## gaseous SiF3(NH3), name: amminetrifluorosilicon
ωB97M-V//ωB97X-D3(BJ) results
Si-centred 3s character of the orbital holding the additional electron in the fragmented anion: 45 %
Si-centred 3p character of the orbital holding the additional electron in the fragmented anion: 29 %
F-centred 2p character of the orbital holding the additional electron in the fragmented anion: 20 %
portion of the attached electron's MO in the fragmented anion not spanned by the occupied free-atom shells: 5 %
RMS radius of the excess-electron orbital in the fragmented anion: 1.6 Å

## gaseous SiF4(PMe3), name: tetrafluoro(trimethylphosphine)silicon
ωB97M-V//ωB97X-D3(BJ) results
remark: the ion is at best metastable
Si-centred 3s character of the orbital holding the additional electron in the fragmented anion: 36 %
Si-centred 3p character of the orbital holding the additional electron in the fragmented anion: 29 %
F-centred 2p character of the orbital holding the additional electron in the fragmented anion: 22 %
portion of the attached electron's MO in the fragmented anion not spanned by the occupied free-atom shells: 10 %
RMS radius of the excess-electron orbital in the fragmented anion: 1.7 Å